Simulation summary

formula	system	functional	remark	result
hydroxylated α-cristobalite SiO2(101) (single silanols, 4.9 OH/nm²)	band of the O-H stretch of hydrogen-bonded OH bonded to Si (the lower in wavenumber of 2 such; one mode per cell) at the reacting site after the step O-SiH2I* + H2O → O-SiH2(OH)* + HI (earlier: SiH2I2 binds at O-H and loses I as HI), 1.6 nm² surface cell	r2SCAN+rVV10	not checked against measurements; the product may have lower forms	IR intensity per cell with the field normal to the surface 160 km/mol
bare Si(100), with buckled dimers (p(2×2))	band of the antisymmetric C-H stretch of CH2 bonded to C and N (the lower in wavenumber of 2 such; one mode per cell) at the reacting site after the step Hf(NEtMe)4 → Hf(NEtMe)3* + NEtMe*, 1.2 nm² cell	r2SCAN+rVV10	not checked against measurements; this method's intensities are noisy on Si and Ge, and weak ones by twofold or more; the product may have lower forms	IR intensity per cell with the field normal to the surface 15 km/mol
(2×1)-reconstructed Ge(100) surface with each dimer atom capped by a single H	band of the symmetric C-H stretch of CH3 bonded to N (6 modes per cell) at the reacting site after the step Ge-H* + Hf(NMe2)4 → Ge-Hf(NMe2)3* + HNMe2, 1.3 nm² surface cell	r2SCAN+rVV10	not checked against measurements; this method's intensities are noisy on Si and Ge, and weak ones by twofold or more; the product may have lower forms	IR intensity per cell with the field normal to the surface 71 km/mol
clean Si0.5Ge0.5(001)-2×1	band of the Si-H stretch of SiH bonded to two Ge and Si (one mode per cell) at the reacting site after the step SiH2Cl2(g) → SiHCl2* + H* (at the two atoms of one dimer (bare Si and bare Si)), 2.5 nm² cell	rev-vdW-DF2	not checked against measurements; the product may have lower forms	IR intensity per cell with the field normal to the surface 10 km/mol
bare β-Si3N4(0001)	band of the C-C stretch of CH3 bonded to C (mixed with the rock of CH3 bonded to C; N-C stretch of CH3 bonded to N; the higher in wavenumber of 2 such; one mode per cell) at the reacting site after the step Hf(NEtMe)4 → Hf(NEtMe)3* + NEtMe*, 1.5 nm² cell	GGA-PBEsol	not checked against measurements; the product may have lower forms	IR intensity per cell with the field normal to the surface 1.1 km/mol
clean Si0.25Ge0.75(001)-2×1	band of the Si-H stretch of SiH bonded to two Cl and Si (one mode per cell) at the reacting site after the step SiH2Cl2(g) → SiHCl2* + H* (at the two atoms of one dimer (bare Si and bare Si)), 2.5 nm² surface cell	GGA-PBEsol	not checked against measurements; the product may have lower forms; rough, from few k-points	infrared band strength per cell, summed over the two in-plane axes 150 km/mol
4H-SiC(0001) with each surface Si atom singly terminated by hydrogen	band of the antisymmetric Mo-O stretch of O bonded to Mo (one mode per cell) at the reacting site after the step Si-H* + MoO2Cl2 → Si-MoO2Cl* + HCl, 1.0 nm² surface cell	rev-vdW-DF2	not checked against measurements; the product may have lower forms	IR intensity per cell with the field normal to the surface 0.0 km/mol
hydroxylated monoclinic HfO2(-111), with 2.3 terminal OH and 2.3 bridging OH per nm²	band of the O-H stretch of OH bonded to Hf (one mode per cell) at the reacting site before the step O-H* + HfBr4 → O-HfBr3* + HBr, 1.3 nm² cell	r2SCAN+rVV10	not checked against measurements	IR intensity per cell with the field normal to the surface 13 km/mol
hydroxyl-covered (0001) face of alpha-Al2O3 with 15.3 bridged OH groups/nm²	band of the O-H stretch of OH bonded to two Al (the higher in wavenumber of 2 such; 3 modes per cell) at the reacting site after the step O-H* + O-HfCl3* → (O)2HfCl2* + HCl (earlier: HfCl4 binds at O-H and loses Cl as HCl), 1.4 nm² surface cell	GGA-PBEsol	not checked against measurements; the product may have lower forms; rough, from few k-points	infrared band strength per cell, summed over the two in-plane axes 6.5 km/mol
bare ruthenium (0001) substrate	band of the C-H stretch of CH3 bonded to N (the 5th highest in wavenumber of 5 such; one mode per cell) at the reacting site after the step Hf(NMe2)4 → Hf(NMe2)3* + NMe2*, 1.0 nm² surface cell	r2SCAN+rVV10	not checked against measurements; the product may have lower forms	IR intensity per cell with the field normal to the surface 1.3 km/mol
(NH2 + H)/AlN(10-10) at full coverage (one NH2 atop each surface Al, one H atop each surface N)	band of the rock of CH3 bonded to N (the highest in wavenumber of 3 such; 3 modes per cell) at the reacting site after the step N-H* + Hf(NMe2)4 → N-Hf(NMe2)3* + HNMe2, 0.9 nm² surface cell	GGA-PBEsol	not checked against measurements; the product may have lower forms; rough, from few k-points	infrared band strength per cell, summed over the two in-plane axes 170 km/mol
(NH2 + H)/GaN(10-10) at full coverage (one NH2 atop each surface Ga, one H atop each surface N)	band of the rock of NH2 bonded to Ga (mixed with the wag of NH2 bonded to Ga; 6 modes per cell), 1.0 nm² surface cell	GGA-PBEsol	not checked against measurements; rough, from few k-points	infrared band strength per cell, summed over the two in-plane axes 460 km/mol